Calculated properties

At the r²SCAN level, cobaltic oxide (Co2O3) (Pbcn) shows a heat of formation of -1.3 eV atom⁻¹.

According to r2SCAN+U, MgFeSb4O12 (Cmmm) has a heat of formation of -1.9 eV atom⁻¹.

According to r2SCAN+rVV10, BiCuVO6 (Pc) has a heat of formation of -1.4 eV atom⁻¹.

At the r²SCAN level, Ga8C (P63/mmc) shows a heat of formation of 0.2 eV atom⁻¹.

According to r²SCAN, Ga2Si (P-1) has a heat of formation of 0.1 eV atom⁻¹.

At the r2SCAN+rVV10 level, UReO6 (Pc) shows a heat of formation of -2.5 eV atom⁻¹.

According to r²SCAN, KRu4O8 (I4/m) has a heat of formation of -1.3 eV atom⁻¹.

At the r²SCAN level, BSe2 (Pnma) shows a heat of formation of -0.2 eV atom⁻¹.

At the r2SCAN+U level, Mg2CoWO6 (C2/m) shows a heat of formation of -2.3 eV atom⁻¹.

At the r2SCAN+rVV10 level, Ga2GeTe4 (C2) shows a heat of formation of -0.2 eV atom⁻¹.

According to r²SCAN, Ru2Cu3 (P-3m1) has a heat of formation of 0.0 eV atom⁻¹.

At the r²SCAN level, MgTi2Au (P4/nmm) shows a heat of formation of -0.3 eV atom⁻¹.

At the r2SCAN+U+rVV10 level, CoInF7 (P1) shows a heat of formation of -2.2 eV atom⁻¹.

At the r²SCAN level, Ag3GaSiO5 (P21/c) shows a heat of formation of -1.5 eV atom⁻¹.

According to r²SCAN, ScGe3N5 (P21/m) has a heat of formation of -0.6 eV atom⁻¹.

At the r²SCAN level, ScHf3N5 (P-1) shows a heat of formation of -1.9 eV atom⁻¹.

According to r²SCAN, YAl4N5 (Cmc21) has a heat of formation of -1.6 eV atom⁻¹.

According to r²SCAN, CoGaGe2 (R-3m) has a heat of formation of 0.0 eV atom⁻¹.

According to r²SCAN, Hf6Ge (P21/c) has a heat of formation of -0.2 eV atom⁻¹.

At the r²SCAN level, BaPt2O5 (C2/c) shows a heat of formation of -1.3 eV atom⁻¹.

At the r2SCAN+rVV10 level, Mg2(SO4)S (Imma) shows a heat of formation of -2.0 eV atom⁻¹.

According to r²SCAN, BiNi4O8 (R-3m) has a heat of formation of -1.0 eV atom⁻¹.

According to r2SCAN+rVV10, Cs2Pb2O3 (I213) has a heat of formation of -1.4 eV atom⁻¹.

According to r2SCAN+rVV10, YScHfSe5 (C2/m) has a heat of formation of -1.8 eV atom⁻¹.

According to r²SCAN, Zn2N (P-3m1) has a heat of formation of 0.0 eV atom⁻¹.

At the r²SCAN level, CaBi2TeSe3 (R3m) shows a heat of formation of -0.9 eV atom⁻¹.

At the r²SCAN level, Sr2TaP2 (P-1) shows a heat of formation of -1.0 eV atom⁻¹.

At the r2SCAN+rVV10 level, NiHfS3 (R-3) shows a heat of formation of -1.2 eV atom⁻¹.

At the revTPSS level, BaFeZnAs2 (P4/nmm) shows a heat of formation of -0.6 eV atom⁻¹.

According to r²SCAN, Sc2VN3 (P-3m1) has a heat of formation of -1.9 eV atom⁻¹.

According to r2SCAN+rVV10, NiIn2Sn3 (I4cm) (treated as non-magnetic) has a heat of formation of 0.0 eV atom⁻¹.

According to r²SCAN, FeCoRu2As8 (P2/m) has a heat of formation of -0.3 eV atom⁻¹.